{"formula": "2H-AlN", "case": "complex of a N monovacancy and Ge replacing Al (VN–GeAl), charge +1, spin 1/2, about Cs symmetry, nucleus: N with 3 Al at 1.90 to 1.92 Å and 1 Ge at 1.93 Å, 1.93 Å from the atom with the most spin, mean of 2 alike", "xc": "r2SCAN on HSE06 geometries", "C_Q(¹⁴N) [MHz]": 1.80, "Voronoi spin population of the atom [electrons]": 0.049}